Calculated properties

With r2SCAN, we obtain for AgCrTiS4 (P2) an energy offset ΔE to the next same-spin valence band of 0.17 eV. With r2SCAN, we obtain for orthorhombic Ti<sub>6</sub>CrFe<sub>5</sub> (Immm) a V<sub>zz</sub>(Cr) of -0.45 ×10²¹ V/m², an electric field gradient asymmetry η at the chromium nucleus of 0.80, a magnitude of the Cr quadrupole coupling constant of 1.64 MHz and a highest nuclear quadrupole resonance frequency of chromium of 0.903 MHz. Calculations on La3Pd3Te4 (I-43d) with r2SCAN+rVV10 (remark: metallic, and in good metals electrons carry most of the heat) yield a Pugh ratio (K/G) of 2.76, a longitudinal sound velocity v<sub>L</sub> of 3.86 km s⁻¹, a shear wave velocity of 1.91 km s⁻¹, a Debye sound velocity v<sub>D</sub> of 2.14 km s⁻¹, a Debye temperature of 217 K and a κ<sub>L</sub>,min of 0.50 W/(m K). Calculations on monoclinic K<sub>2</sub>LiPuCl<sub>6</sub> (P2<sub>1</sub>/c) with r2SCAN+rVV10 yield an n-type DOS effective mass of 20 m₀, a conduction band effective density of states N<sub>c</sub> at room temperature of 2.2e+21 cm⁻³, a gap to the next-higher conduction band in the same spin channel of 0.00 eV, a spin splitting between the conduction band edges of 1.64 eV, a density of states effective mass of holes of 27 m₀ and an effective density of states for holes at room temperature of 3.5e+21 cm⁻³.